Computed values

At the HSE06 hybrid DFT level, a (100) slab of orthorhombic AuSn (Pnma) (13.0 Å film) (remark: doubtful) shows a D(E) averaged from about 0.2 eV below to about 0.2 eV above EF of 0.327 states/eV per atom.

According to HSE06 hybrid DFT, a (100) slab of tetragonal Zr4Ru (I4/m) (11.7 Å film) has a D(E) averaged from about 0.2 eV below to about 0.2 eV above EF of 0.837 states/eV per atom.

At the DFT-LDA level, a (001) slab of orthorhombic InNiO3 (Pnma) (10.2 Å film) shows a D(E) averaged from about 0.2 eV below to about 0.2 eV above EF of 0.405 states/eV per atom, an electron spin polarization in an energy window around EF of -14.79 % and a maximum local spin moment of 0.563 Bohr magnetons.

At the HSE06 hybrid DFT level, a (110) slab of tetragonal La3Cu (P4/mmm) (7.7 Å film) (remark: doubtful) shows a D(E) averaged from about 0.2 eV below to about 0.2 eV above EF of 1.037 states/eV per atom.

At the MS-B86bl level, orthorhombic Ti2Ru (Cmcm) shows a D(E) averaged from about 0.2 eV below to about 0.2 eV above EF of 0.757 states/eV per atom.

According to BLYP, a (100) slab of tetragonal Sc3Pd2 (P4/mbm) (10.9 Å film) has a D(E) averaged from about 0.2 eV below to about 0.2 eV above EF of 1.200 states/eV per atom.

At the DFT (PBEsol) level, hexagonal Au2Sb (P63/mmc) shows a D(E) averaged from about 0.2 eV below to about 0.2 eV above EF of 0.340 states/eV per atom.

At the r2SCAN meta-GGA level, a (110) slab of orthorhombic NbPtSi (Pnma) (6.6 Å film) shows a D(E) averaged from about 0.2 eV below to about 0.2 eV above EF of 0.521 states/eV per atom.

According to HSE06 hybrid DFT, the (110) surface of VNi2Al (P4/mmm) (5.6 Å film) (remark: doubtful: the cells may be in different spin or electronic states, so their differences needn't come from the stated change) has a D(E) averaged from about 0.2 eV below to about 0.2 eV above EF of 0.628 states/eV per atom.

At the DFT-LDA level, a (110) slab of orthorhombic Zr2Co2Sn (Cmmm) (11.2 Å film) shows a D(E) averaged from about 0.2 eV below to about 0.2 eV above EF of 0.994 states/eV per atom.

At the r2SCAN meta-GGA level, a (010) slab of orthorhombic BaPtZn3 (Cmc21) (6.0 Å film) shows a D(E) averaged from about 0.2 eV below to about 0.2 eV above EF of 0.575 states/eV per atom.

At the DFT-LDA level, a film with its surfaces parallel to the (001) planes of Ta2Rh2In (about 8 Å thick (on the ordered crystal's own axes), with Nb for the outermost Ta) shows a D(E) averaged from about 0.2 eV below to about 0.2 eV above EF of 1.003 states/eV per atom.

According to DFT-LDA, a (110) slab of tetragonal CoPdNi2 (P4/mmm) (9.1 Å film) has a D(E) averaged from about 0.2 eV below to about 0.2 eV above EF of 1.345 states/eV per atom, an electron spin polarization in an energy window around EF of -68.69 % and a maximum local spin moment of 1.884 Bohr magnetons.

According to HISS, monoclinic InAuAs2 (C2/m) has a D(E) averaged from about 0.2 eV below to about 0.2 eV above EF of 0.185 states/eV per atom and an average vF of 10.59 10⁵ m/s.

At the HSEsol level, orthorhombic SrMg5In2 (Immm) shows a D(E) averaged from about 0.2 eV below to about 0.2 eV above EF of 0.340 states/eV per atom.

According to DFT-LDA, a (110) slab of tetragonal CaMgYZn (P4mm) (12.6 Å film) has a D(E) averaged from about 0.2 eV below to about 0.2 eV above EF of 1.015 states/eV per atom.

At the optPBE-vdW level, a (100) slab of orthorhombic TiCoSn (Pnma) (12.4 Å film) shows a D(E) averaged from about 0.2 eV below to about 0.2 eV above EF of 0.664 states/eV per atom.

According to r2SCAN meta-GGA, a (001) slab of tetragonal Fe2Al (I41/amd) (16.7 Å film) has a D(E) averaged from about 0.2 eV below to about 0.2 eV above EF of 0.528 states/eV per atom, an electron spin polarization in an energy window around EF of -28.66 % and a maximum local spin moment of 2.788 Bohr magnetons.

According to optB88-vdW, the (11-20) surface of Ag2Cu4Al (R3m) (4.1 Å film) has a D(E) averaged from about 0.2 eV below to about 0.2 eV above EF of 0.372 states/eV per atom.

At the HSEsol level, monoclinic Y3Cu4Zn2 (C2/m) shows a D(E) averaged from about 0.2 eV below to about 0.2 eV above EF of 0.608 states/eV per atom.

At the DFT (PBEsol) level, a film with its surfaces parallel to the (101) planes of SrNi4Sn2 (about 8 Å thick, with Cu for the outermost Ni) shows a D(E) averaged from about 0.2 eV below to about 0.2 eV above EF of 0.646 states/eV per atom.

At the DFT (PBEsol) level, rhombohedral MgCo4Ga3 (R-3m) shows a D(E) averaged from about 0.2 eV below to about 0.2 eV above EF of 0.334 states/eV per atom, a G_VRH of 98.39 GPa, an aggregate Young's modulus Y (VRH) of 248.7 GPa, a C11 of 323.5 GPa, a C12 of 112.9 GPa and a C13 of 90.85 GPa.

At the r2SCAN meta-GGA level, a (110) slab of tetragonal LaCoPdSb2 (P4/nmm) (9.0 Å film) shows a D(E) averaged from about 0.2 eV below to about 0.2 eV above EF of 0.631 states/eV per atom.

According to DFT (PBEsol), a (110) slab of tetragonal Ir4PtAl5 (P4/mmm) (8.3 Å film) has a D(E) averaged from about 0.2 eV below to about 0.2 eV above EF of 0.499 states/eV per atom.

At the DFT (PBEsol) level, a (101) slab of MoSi2-type Au2Al (6.2 Å film) shows a D(E) averaged from about 0.2 eV below to about 0.2 eV above EF of 0.365 states/eV per atom.

At the r2SCAN+D3(BJ) level, the (10-10) surface of Ca3CuIn3Si2 (P-62m) (12.5 Å film) shows a D(E) averaged from about 0.2 eV below to about 0.2 eV above EF of 0.301 states/eV per atom.

According to rev-vdW-DF2, trigonal Pd2Ga2Al (P-3m1) has a D(E) averaged from about 0.2 eV below to about 0.2 eV above EF of 0.248 states/eV per atom.

At the r2SCAN+D3(BJ)-ATM level, a (001) slab of monoclinic Nb2O3 (C2/c) (9.2 Å film) shows a D(E) averaged from about 0.2 eV below to about 0.2 eV above EF of 0.542 states/eV per atom.

At the HSE06 hybrid DFT level, a film with its surfaces parallel to the (110) planes of Sc3BC3 (about 12 Å thick (on the ordered crystal's own axes)) shows a D(E) averaged from about 0.2 eV below to about 0.2 eV above EF of 0.119 states/eV per atom.

According to HSE06 hybrid DFT, a (010) slab of monoclinic Y6As5Bi (C2/m) (12.4 Å film) has a D(E) averaged from about 0.2 eV below to about 0.2 eV above EF of 0.051 states/eV per atom.

According to DFT (PBEsol), a (10-10) slab of hexagonal ScV2B6 (P6/mmm) (13.6 Å film) has a D(E) averaged from about 0.2 eV below to about 0.2 eV above EF of 0.294 states/eV per atom.

At the HISS level, a film with its surfaces parallel to the (001) planes of SrPtIn (about 14 Å thick (on the ordered crystal's own axes), with Au for the outermost Pt) shows a D(E) averaged from about 0.2 eV below to about 0.2 eV above EF of 0.466 states/eV per atom.